Calculated properties

Si_Al at the Σ3 (112)[1-10] STGB in CsCl-type NiAl, 1 solute atom per 0.80 nm² | DFT-r2SCAN (remark: not checked against measurements) | solute segregation energy to the energetically preferred site from a substitutional site in bulk NiAl (negative if bound) -0.09 eV